First-principles data

PET-OMAD-S+D3(BJ) (machine-learned potential) predicts that ordered MoSe1.5Te0.5 [No. 187] has a Voigt–Reuss–Hill shear modulus of 44.85 GPa, a Hill-averaged Young's modulus of 111.1 GPa, an elastic stiffness constant C11 of 177.2 GPa, an elastic stiffness constant C12 of 53.69 GPa, an elastic stiffness constant C13 of 28.60 GPa and an elastic stiffness constant C33 of 96.66 GPa.